Simulation summary

Compound; Symmetry; Functional; Remark; Bulk modulus [GPa]
HgCdS2; P3m1; PET-OMAD-S (machine-learned potential); -; 59
AuSnAs; P3m1; SevenNet-l3i5 (machine-learned potential); -; 67
Y2PtGa3; Cm; PET-OMAD-S (machine-learned potential); -; 91
Zr3SiC; Pm-3m; PBEsol; -; 151
Y3Cu2; Cmmm; PBEsol; -; 59
In4P2AsSb; P3m1; LDA; -; 60
NaLa2RuO6; C2/m; SevenNet-l3i5 (machine-learned potential); not the ground state; 92
MgBe2ZnSe3S; Cm; PBEsol; -; 69
TiV2C; Cmcm; SevenNet-l3i5 (machine-learned potential); doubtful: it relaxed to a cell whose proportions differ from the given one's by over 8%; 213
TiNb2Mo5; I4/mmm; PET-OMAD-S (machine-learned potential); -; 208
ZrNi6Al; P4/mmm; EAM (force field); -; 125
SrMgCd2Zn2; P-3m1; PBEsol; -; 47
CaYTiPt2; I-4m2; PBEsol; -; 98
Zn4SSeTe2; P-42m; Stillinger-Weber (force field); -; 82
Ga2BiSb; P-4m2; r²SCAN; -; 48
TiPdAu; I4mm; MACE-MPA-0 (machine-learned potential); -; 159
AlPSe4; I-4; PBEsol; -; 21
K4ZnNiSe4; C2/m; PBEsol; -; 30
HfZrSn2O8; C2; SevenNet-l3i5 (machine-learned potential); -; 160
NiZnTe; F-43m; PBEsol; -; 105
Mg7ZnGe4; P-43m; PBEsol; -; 54
Ba2AuP; R3m; optB88-vdW; -; 34
TiFeIrIn; F-43m; PBEsol; -; 213
MoRh2Al; P4/mmm; PET-MAD-S 1.6 (machine-learned potential); -; 206